DFT results

Q: What does HSE give for a W_Hf-La_Hf pair in monoclinic hafnium oxide (P21/c) (+2 charge state, S = 1/2, symmetry close to C1)?
A: The total spin population on the Hf atoms is -0.03 electrons, the total spin population on the La atoms is 0.02 electrons, the total spin population on the O atoms is 1.01 electrons and the total spin population on the W atoms is 0.00 electrons.

Q: What does r2SCAN ΔSCF on r2SCAN+rVV10 geometries give for a surface Mo atom (bonded to 10 Mo, and to Si of the adsorbate; 0.1 Å above the adsorbate-free surface's top heavy atom) beside intact adsorbed SiH3 on bare (110)-oriented molybdenum surface (coverage 0.89 × 10¹⁴ cm⁻²) (remark: its lab check passed, but had no case like this; at best metastable, as a reacted form is lower)?
A: The Mo 3d5/2 binding energy (referenced to the Fermi level, calibrated to one measured line) is 227.67 eV, the Mo 3d5/2 binding energy shift relative to the substrate peak is -0.23 eV, the initial-state Mo 3d5/2 chemical shift referenced to the substrate signal is -0.14 eV and the core-hole screening contribution to the Mo 3d5/2 BE shift relative to the substrate signal is -0.09 eV.

Q: What does harmonic transition-state theory on rev-vdW-DF2 give for the reaction IrCl(CO)3* → IrCl(CO)2* + CO* on Si-terminated IrSi(011) (axes b < a < c) precovered with 7.6 Si per nm² (A = 1.57 nm²) (remark: this method missed its lab check on clean surfaces' barriers; an adsorbed state may be short-lived; it may split as it lands; only an estimate, as no saddle converged; may be too fast, as any rise to the separated fragments isn't counted)?
A: The log10 of the forward rate constant in s⁻¹ at 200 °C is 8.3, the log10 of the forward rate constant in s⁻¹ at 300 °C is 9.6 and the log10 of the forward rate constant in s⁻¹ at 400 °C is 10.5.

Q: What does ωB97M-V without VV10//ωB97X-D3(BJ) give for gaseous LaCl2(NiPr2) (name: dichloro(diisopropylamido)lanthanum)?
A: The μ is 4.36 D.